{"compound": "A-site-ordered perovskite calcium copper titanate", "system": "double counting: following, kelvin: 600", "method": "r²SCAN+DMFT at 600 K, paramagnetic", "maximum persistent local moment μ_loc (one Cartesian component, paramagnetic DMFT) [μ_B]": 0.81, "maximum root-mean-square z component of the instantaneous local moment in DMFT [μ_B]": 0.92}
{"compound": "strontium vanadium oxide (SrV2O5)", "space_group": "Pmmn", "system": "double counting: following, kelvin: 600", "method": "r²SCAN+DMFT at 600 K, paramagnetic", "maximum persistent local moment μ_loc (one Cartesian component, paramagnetic DMFT) [μ_B]": 0.98}